Calculated properties

Crystal & Symmetry & Case & Theory & Electron effective mass [electron masses] \\
\hline
C18H12P4 & P-1 & at 2 GPa & DFT (LDA) & 0.67 \\